compound, space group, functional, formation energy [eV atom⁻¹]
Bi2Ni9Se2S6, "Pmmm, #47", r2SCAN meta-GGA, -0.37
Hf2V2O9, "Cmce, #64", r2SCAN meta-GGA, -3.10
Cd2Si2SbAs3, "Pc, #7", r2SCAN+rVV10, -0.11
AgZnBeAlTe4, "Pc, #7", r2SCAN+rVV10, -0.43
La2Mg36O39, "P-4m2, #115", r2SCAN+U, -3.06
Ca2YAgHg2O6, "P21/m, #11", r2SCAN+rVV10, -2.12
AgAlSnSe4, "I-4, #82", r2SCAN meta-GGA, -0.60
SrCa3N2F2, "Pmmn, #59", HSE06 hybrid DFT, -2.01
Bi3CuO6, "P2/m, #10", r2SCAN+U, -1.14
Lu12V8C19, "R-3m, #166", r2SCAN meta-GGA, -0.56
Zr3O3N2, "Cm, #8", r2SCAN meta-GGA, -2.90
K2HfO3, "Cmcm, #63", r2SCAN meta-GGA, -2.73
warwickite-type MgScO(BO3), -, r2SCAN+rVV10, -3.28
CaPd2As2, "I4/mmm, #139", r2SCAN meta-GGA, -0.80
HgNiPt3O8, "R-3m, #166", r2SCAN+U, -0.70
Li2Tl3AgIn6Se12, "C2/m, #12", r2SCAN+rVV10, -0.74